Within PBEsol, Ga3AlPSb3 (Cm) (remark: without LO-TO splitting) is found to have a highest phonon wavenumber at q = 0 (without LO–TO splitting) of 386 1/cm.
Within PBEsol, Ta3AlC2 MAX phase (at 8 GPa) (remark: without LO-TO splitting) is found to have a highest phonon wavenumber at q = 0 (without LO–TO splitting) of 736 1/cm.